Calculated properties

Task: estimate the r2SCAN result for the (131) surface plane of Pd5 Ta1 [Cmmm].
Answer: E_surf 1.73 J/m^2

Task: estimate the r2SCAN result for the (211) surface of In2O3 [Pbcn].
Answer: E_surf 1.41 J/m^2

Q: What does r2SCAN+rVV10 give for the (110) surface plane of Pb3 S4 Sr1 [Cmmm]?
A: The E_surf is 0.49 J/m^2.

Q: What does r2SCAN give for the (150) surface of V5SiC2 [Cmcm]?
A: The E_surf is 2.54 J/m^2.

Task: estimate the r2SCAN result for the (11-21) surface plane of Cu1 Ho1 In1 [P-62m].
Answer: E_surf 1.22 J/m^2

Task: estimate the r2SCAN result for the (112) surface of TiAl3-type Pd3In [I4/mmm].
Answer: E_surf 1.30 J/m^2

Q: What does r2SCAN give for the (111) surface plane of Ca6 F1 N1 Sn2 [Fm-3m] (remark: may be polar)?
A: The E_surf is 0.80 J/m^2.

Task: estimate the r2SCAN+rVV10 result for the (110) surface plane of C8 O4 Se2 [Pnnm].
Answer: E_surf 0.15 J/m^2